First-principles data

| Formula | Space group | Functional | Magnetic moment per atom [μB per atom] |
|---|---|---|---|
| Cu4Zn | I4/mmm | optB86b-vdW | 0.00 |
| LiCoP | Pnma | r²SCAN | 0.00 |
| Sc2SiSb | Cmcm | r²SCAN | 0.00 |
| ZnSc3InGa4TiO15 | C2/m | r²SCAN | 0.00 |